Computed values

Formula; Symmetry; Case; Method; Remark; Result
monoclinic ZrO2; P21/c; C on O's site, charge +3, at a 3-fold site of O, C1 symmetry, atom: the defect's C, with 2 O and 3 Zr as neighbours; r²SCAN; -; "largest eigenvalue of the on-site force-constant matrix (all other atoms held fixed) 31.4 eV/Å²; self-force constant along the middle principal axis with the rest of the lattice frozen 27.8 eV/Å²; minimum principal value of the onsite force-constant tensor Φ_ii (all other atoms clamped) 9.41 eV/Å²"
Si(111), with one H on each top Si atom, after replacing 7.8 H per nm² by F; -; 1.15 nm² cell; r²SCAN+rVV10; this method missed its lab check on level shifts; shift of the vacuum level from the unmodified surface, relative to the potential deep in the slab 1.90 eV
an extra Tl atom in amorphous Pd78Cu6Si16; -; relaxed from the largest voids, mean over sites; PBEsol on r²SCAN geometries; "the same calculation in r2SCAN missed its lab check; a learned potential made the glass; single hops understate the barrier to diffusion"; E_m of the easiest single hop 1.00 eV
4H-SiC; -; vanadium at the silicon position, 4H polytype, quasi-cubic (k) Si site, charge -1, 2 unpaired electrons, no free-carrier scattering, 1e20 defects/cm³, averaged over directions; HSE06 (partly with r²SCAN force constants) + T-matrix and Boltzmann transport; "the same calculation in r2SCAN missed its lab check on dopants that give free carriers; the defect's scattering is probably a little low; leaves out scattering by the defect's spin or reorientation; from a small supercell, whose images affect the defect strongly"; "suppression of the phonon thermal conductivity at 300 K 50 %; excess thermal resistivity at 300 K 2.2 m K/kW"
substrate-free HfO₂ film with a thickness of 8 cation layers, cut parallel to the (011) plane of the polar Pca21 crystal; -; polar axis c, at -3% biaxial strain, bare; one-shot HSE06 on r²SCAN+rVV10 orbitals and geometries; "this method missed its lab check; it may have no barrier to the lower form; only metastable; the k-mesh can miss a band edge"; "ionization energy from the bulk VBM at the positive polar surface 7.35 eV; bulk-referenced IP on the negative side of the polarization 8.88 eV"
F interstitial in amorphous In-Zn-O (In:Zn = 1:2); -; at a site where it rests at charge -1 as a fluoride ion, with F bonded to Zn at 2.08 Å, Zn at 2.26 Å, Zn at 2.29 Å, Zn at 2.31 Å, Fermi level at the conduction band minimum, against ½F2; HSE06 (relaxed in HSE06); "a learned potential made the glass; not checked against measurements; one site in one model"; E^f (q = -1) -2.71 eV
the reaction SiCl2F* → SiClF* + Cl* on Si-terminated Mo3Si(110); -; -; RPBE//rev-vdW-DF2; -; activation barrier relative to the adsorbed reactant 0.50 eV
gas-phase ion-pair dissociation e⁻ + AlCl₂(PH₃) → AlCl(PH₃)⁺ + Cl⁻ + e⁻; -; -; PBE0-D3(BJ)//ωB97X-D3(BJ); not checked against measurements; thermodynamic threshold energy at 0 K 7.46 eV
amorphous Al₂O₃ with 7.2 OH/nm²; -; "reaction O-H* + Ru(tmm)(CO)3 → O-Ru(CO)3(tmm·H)* (Ru(tmm)(CO)3 = tricarbonyl(trimethylenemethane)ruthenium) at a full inhibitor layer of aniline (bound by aniline + OH* → C6H6N* + H2O; 4.5 per nm²), less one molecule per cell,, 1.11 nm² cell"; ωB97M-V//r²SCAN+rVV10; "not checked against measurements; a surface atom is drawn up, over an unknown barrier; from a constrained structure, not a true saddle; one patch of a glass that a learned potential made; the slab has a lower form"; "transition-state level, with the zero of energy at the separated reactants 3.26 eV; activation energy from the adsorbed state 3.82 eV; E_TS(inhibited) − E_TS(uninhibited), each at its best site 2.61 eV"
Sn in place of one Al atom 4.2 Å below the Al/Ni-terminated NiAl(110) surface; -; -; rev-vdW-DF2; -; "height of Sn relative to the top atomic plane of the clean surface -4.13 angstrom; deviation of the tin atom from the regular lattice position 0.03 angstrom; Sn–Ni NN distance 2.57 angstrom; Sn–Al NN distance 2.92 angstrom; Bader charge on Sn 0.10 e; maximum displacement of the host atoms 0.13 angstrom"
ZnO (wurtzite, P6_3mc); -; (0001) film at -1% biaxial strain, uniform polarization reversal through the layered hexagonal structure; r²SCAN; -; spontaneous polarisation along c, taken as half the switched charge 89.2 μC/cm2
substitutional N at the O site in amorphous InGaZnO₄ quenched at 270 K/ps; -; at an O site originally bonded to Ga at 1.82 Å, In at 2.14 Å, In at 2.32 Å; DD-PBE0; "a learned potential made the glass; not checked against measurements, and a related check on crystals missed; one site in one model"; "charge-state transition level (+/−) under the CBM 1.01 eV; charge-state transition level (+/−) referenced to the VBM 2.41 eV"